Relaxed structures from a DFT study of these cases:
- bulk polar (Pca21) ZrO2; stress-free
- bulk hcp Ru; stress-free
- a shorted capacitor of polar (Pca21) ZrO2 (111) between Ru(0001) electrodes; 6 cation planes thick, hcp Ru strained to fit the film, abrupt single-domain model

They can include metastable forms, forms that only their symmetry keeps from distorting, and reference structures, such as a clean host or a free molecule. Many lattices were held, and may come from another functional. Learned potentials proposed many of the starting structures, and made any amorphous part.

A periodic stack of film and electrode (47 O, 42 Ru and 24 Zr atoms), relaxed in r2SCAN+rVV10 with its third lattice vector free:
113
Lattice="-3.5037 6.2559 0 -7.3049 0 0 1.7475 1.407 30.7126" pbc="T T T"
Zr -8.988 3.185 0.059
O -3.497 1.96 0.443
O -8.886 5.306 0.707
O -7.001 3.045 0.847
O -0.553 0.366 1.66
O -4.604 3.742 1.879
O -6.803 6.252 2.041
O -1.853 3.206 2.18
O -5.491 1.15 2.65
Zr -3.533 2.026 2.718
Zr -7.287 2.11 2.821
Zr -8.671 5.288 2.883
Zr -5.151 5.346 3.018
O -6.971 4.108 3.425
O -1.694 1.218 3.753
O -3.171 5.082 3.81
O -4.097 2.529 4.584
O -8.08 5.865 4.849
O -6.828 2.112 4.989
O -5.332 5.331 5.143
O -1.681 3.286 5.638
Zr -7.024 4.148 5.679
Zr -3.486 4.221 5.783
Zr -1.378 1.154 5.866
Zr -5.156 1.222 5.972
O -3.152 6.233 6.379
O -5.213 3.332 6.708
O -3.189 0.978 6.77
O -7.602 4.663 7.551
O -0.763 1.745 7.822
O -3.029 4.234 7.951
O -5.334 1.202 8.108
O -5.187 5.428 8.549
Zr -3.224 6.27 8.645
Zr -6.997 6.342 8.75
Zr -4.882 3.291 8.818
Zr -1.352 3.358 8.93
O -3.15 2.101 9.342
O -6.685 3.124 9.743
O -8.725 5.459 9.685
O -0.32 0.552 10.506
O -4.232 3.926 10.725
O -6.531 6.327 10.906
O -1.518 3.345 11.078
O -5.183 1.287 11.518
Zr -3.22 2.144 11.562
Zr -7.003 2.205 11.694
Zr -8.362 5.4 11.797
Zr -4.839 5.466 11.926
O -6.602 4.219 12.34
O -1.462 1.335 12.637
O -2.87 5.357 12.731
O -3.92 2.845 13.3
O -7.645 6.064 13.709
O -6.592 2.175 13.843
O -5.002 5.522 14.126
O -1.33 3.542 14.333
Zr -6.734 4.28 14.577
Zr -1.032 1.301 14.723
Zr -3.206 4.277 14.664
Zr -4.878 1.355 14.763
O -2.744 6.36 15.348
O -2.931 1.717 15.396
O -5.008 3.397 15.464
Ru -3.065 1.423 17.43
Ru -9.393 6.687 17.383
Ru -0.527 2.359 17.474
Ru -5.196 3.265 17.478
Ru -2.503 4.101 17.529
Ru -7.275 4.975 17.451
Ru -4.609 5.887 17.497
Ru -4.717 1.691 19.448
Ru -2.068 2.587 19.52
Ru -6.767 3.513 19.52
Ru -4.109 4.386 19.52
Ru -1.484 5.291 19.525
Ru -6.172 6.169 19.491
Ru -3.533 7.08 19.497
Ru -3.165 1.409 21.587
Ru -0.513 2.304 21.605
Ru -5.19 3.187 21.589
Ru -2.56 4.097 21.607
Ru -7.235 4.998 21.604
Ru -4.611 5.889 21.596
Ru -9.28 6.791 21.591
Ru -4.709 1.694 23.728
Ru -2.07 2.598 23.722
Ru -6.765 3.493 23.731
Ru -4.129 4.38 23.715
Ru -1.486 5.291 23.738
Ru -6.172 6.162 23.725
Ru -3.521 7.069 23.745
Ru -3.127 1.403 25.805
Ru -5.194 3.202 25.792
Ru -2.562 4.103 25.796
Ru -4.608 5.877 25.831
Ru -0.527 2.295 25.851
Ru -7.241 4.986 25.856
Ru -1.971 6.777 25.873
Ru -4.572 1.79 27.844
Ru -2.069 2.559 27.819
Ru -4.15 4.396 27.796
Ru -6.718 3.437 27.859
Ru -1.515 5.284 27.899
Ru -6.141 6.141 27.89
Ru -3.64 7.017 27.931
O -3.945 2.533 29.926
O 0.637 2.939 29.85
O -1.607 5.55 29.974
O -3.782 6.715 30.245
Zr -2.055 1.442 30.524
Zr -1.757 7.557 30.51
Zr -3.47 4.559 30.579
